Simulation summary

crystal	symmetry	system	theory	remark	result
orthorhombic Si2 Zr1	Cmcm, orthorhombic	self-supporting film (orientation (110), thickness 0.84 nm), atomic layers: 14, termination: Si on both faces, as-cut spacing to next Si layer: 0.37 Å, temperature: 300 K, transport direction: [11̄0]	r2SCAN	not checked against measurements	ballistic Landauer conductance per unit width at μ − EF = -0.2 eV 3.50 G₀/nm; ballistic Landauer conductance per unit width at μ − EF = -0.1 eV 3.38 G₀/nm; ballistic Landauer conductance per unit width at μ − EF = +0.1 eV 2.38 G₀/nm; ballistic Landauer conductance per unit width at μ − EF = +0.2 eV 2.41 G₀/nm
trigonal Al3 Pt2	P3̄m1, trigonal	self-supporting film (orientation (101̄0), thickness 1.9 nm), thickness 16 atomic layers, two Al-terminated surfaces, T = 300 K, I ∥ [12̄10]	r2SCAN	not checked against measurements	ballistic Landauer conductance per unit width at μ − EF = -0.2 eV 10.8 G₀/nm; ballistic Landauer conductance per unit width at μ − EF = -0.1 eV 10.3 G₀/nm; ballistic Landauer conductance per unit width at μ − EF = +0.1 eV 8.73 G₀/nm; ballistic Landauer conductance per unit width at μ − EF = +0.2 eV 8.43 G₀/nm
hexagonal N1 Ta1	P6̄m2, hexagonal	self-supporting film (orientation (0001), thickness 1.3 nm), thickness 9 atomic layers, two Ta-terminated surfaces, plus an ordered top-side H adlayer, areal density 6.7 at./nm², T = 300 K, I ∥ [112̄0]	PBEsol + non-self-consistent spin-orbit coupling on rescaled r2SCAN geometries	not checked against measurements; a slightly lower magnetic state may exist	ballistic Landauer conductance per unit width at μ − EF = -0.2 eV 5.81 G₀/nm; ballistic Landauer conductance per unit width at μ − EF = -0.1 eV 5.31 G₀/nm; ballistic Landauer conductance per unit width at μ − EF = +0.1 eV 4.39 G₀/nm; ballistic Landauer conductance per unit width at μ − EF = +0.2 eV 4.29 G₀/nm
Al3Hf	I4/mmm	free-standing 1.41 nm thick (112) film, D022 structure, 6 atomic layers, 300 K, current along [1-10]	PBEsol on rescaled r2SCAN geometries	not checked against measurements	ballistic Landauer conductance per unit width at μ − EF = -0.2 eV 5.52 G₀/nm; ballistic Landauer conductance per unit width at μ − EF = -0.1 eV 5.81 G₀/nm; ballistic Landauer conductance per unit width at μ − EF = +0.1 eV 6.64 G₀/nm; ballistic Landauer conductance per unit width at μ − EF = +0.2 eV 5.80 G₀/nm
orthorhombic Si2 Ti1	Fddd, orthorhombic	self-supporting film (orientation (111), thickness 1.24 nm), a<b<c axis convention, 20 atomic layers, both sides ending in Si with the cut 0.28 Å above the next Si layer, ordered layer of adsorbed Cl (4.4 atoms/nm²) on the top surface, evaluated at 300 K for current along [101̄]	RPBE on rescaled r2SCAN geometries	not checked against measurements	ballistic conductance normalised to width 5.98 G₀/nm; ballistic Landauer conductance per cross-sectional area G/A 0.370 ×10¹⁵ S/m²; specific ballistic conductance (G/A) divided by its bulk value 0.642; conductivity relative to bulk at the same constant relaxation time 0.313
Os2Al3	I4/mmm	free-standing 1.76 nm thick (110) film, 8 atomic layers, 300 K, current along [1-10]	PBEsol on rescaled r2SCAN geometries	not checked against measurements	ballistic conductance normalised to width 12.4 G₀/nm; ballistic Landauer conductance per cross-sectional area G/A 0.549 ×10¹⁵ S/m²; specific ballistic conductance (G/A) divided by its bulk value 0.947; conductivity relative to bulk at the same constant relaxation time 0.499
cubic Nb	Im3̄m, cubic	self-supporting film (orientation (110), thickness 1.17 nm), 5 atomic planes, ordered array of 6.4 O adatoms per nm² on the upper surface, at 300 K, current flow in the [001] direction	RPBE on rescaled r2SCAN geometries	not checked against measurements	ballistic Landauer conductance per unit width at μ − EF = -0.2 eV 21.1 G₀/nm; ballistic Landauer conductance per unit width at μ − EF = -0.1 eV 20.0 G₀/nm; ballistic Landauer conductance per unit width at μ − EF = +0.1 eV 19.5 G₀/nm; ballistic Landauer conductance per unit width at μ − EF = +0.2 eV 19.2 G₀/nm